DFT results

1. Cs$_4$BiCu$_6$SbF$_{22}$ [Pm]: r2SCAN+U elastic shear modulus 17 GPa, tensile modulus 44 GPa
2. scandium tungsten oxide Sc$_2$WO$_5$ [P2$_1$/c]: r2SCAN calculated density 6.46 g/cm³, decomposition energy ΔE$_d$ (compound minus competing phases) 63 meV atom⁻¹, atomization energy per atom 6.93 eV/atom, DOS at E$_F$ 0.06 per eV per atom